a-HfO2 with a surface OH coverage of 6.7 per nm², reaction O-H* + LaCp3 → O-La(C5H5)2* + CpH (LaCp3 = tris(cyclopentadienyl)lanthanum) at a full inhibitor layer of butanethiol (bound by BuSH + OH* → C4H9S* + H2O; 3.3 per nm²), less one molecule per cell,, lateral cell area: 1.19 nm² by ωB97M-V//r2SCAN+rVV10 (remark: not checked against measurements; one patch of a glass that a learned potential made) => transition-state energy referenced to the reactants at infinite separation -0.66 eV, Ea from the adsorbed state 0.99 eV, transition-state energy difference between the inhibited and uninhibited surfaces (inhibited − uninhibited, each at its best site) 0.46 eV, reaction energy from the separated reactants to the adsorbed products -1.21 eV, net reaction energy with reactants and products at infinite separation -0.25 eV